Computed values

crystal & symmetry & system & theory & result \\
\hline
zinc-blende CdTe & F-43m & +1.5% shear strain between [001] and [110] & DFT-PBEsol & strain energy per atom 0.476 meV/atom; shear stress σ$_{s}$ 0.298 GPa \\
BaZnO2 & P3121 & -3% uniaxial strain along [1-100] & DFT-PBEsol & strain energy per atom 4.068 meV/atom; uniaxial normal stress (compression negative) -2.630 GPa \\